DFT results

formula, system, functional, remark, result
CpH adsorbed on Al/Ni-terminated NiAl(110) precovered with 6.4 Al(CH3) per nm², slab area 0.94 × 10⁻¹⁴ cm² per cell, RPBE//rev-vdW-DF2, the same calculation in rev-vdW-DF2 missed its lab check on clean surfaces, energy of adsorption (negative = exothermic) 0.12 eV
"SiH2(NMe2)2 adsorbed on hydroxylated α-Al2O3(0001), with 15.3 bridging OH per nm²", "molecular adsorption, coverage 0.73 nm⁻²", RPBE-D3//r2SCAN+rVV10, not checked against measurements, "adsorption energy, defined as E(adsorbate/surface) − E(surface) − E(free adsorbate) -0.73 eV"
adsorbed BF3 on bare amorphous InGaZnO4, "molecular adsorption, coverage 0.86 nm⁻²", RPBE-D3//r2SCAN+rVV10, "not checked against measurements; one small patch, and a learned potential made the glass", "adsorption energy, defined as E(adsorbate/surface) − E(surface) − E(free adsorbate) -1.34 eV"
CH3CHCH2 adsorbed on Si-terminated TaSi2(10-12), -, optB88-vdW//rev-vdW-DF2, the same calculation in rev-vdW-DF2 missed its lab check, "energy of adsorption (negative = exothermic) -0.99 eV; formation energy (reference species: CH4(g), H2(g)) 1.81 eV"
CO on aminated monoclinic HfO2(001) bearing 3.8 nm⁻² bridging NH2 and 3.8 nm⁻² bridging OH, "molecular adsorption, coverage 0.95 nm⁻²", HSE06-D3//r2SCAN+rVV10, "not checked against measurements; the surface is metastable, as it has a lower form", "adsorption energy, defined as E(adsorbate/surface) − E(surface) − E(free adsorbate) -0.39 eV"
MoCl4 adsorbed on Mo(110) precovered with 5.3 H per nm², 1.12 nm² cell, optB88-vdW//rev-vdW-DF2, the same calculation in rev-vdW-DF2 missed its lab check on clean surfaces; it may split as it lands, energy of adsorption (negative = exothermic) -5.63 eV
"CHF3 on mixed F/NH-terminated β-Si3N4(0001), 6.0 F and 6.0 NH per nm²", "molecular adsorption, coverage 0.67 nm⁻²", HSE06-D3//r2SCAN+rVV10, not checked against measurements, "adsorption energy, defined as E(adsorbate/surface) − E(surface) − E(free adsorbate) -0.23 eV"
"SiH4 adsorbed on Ge(111), with one H on each top Ge atom", "coverage 0.80 per nm², intact", RPBE-D3//r2SCAN+rVV10, not checked against measurements, "adsorption energy, defined as E(adsorbate/surface) − E(surface) − E(free adsorbate) -0.14 eV"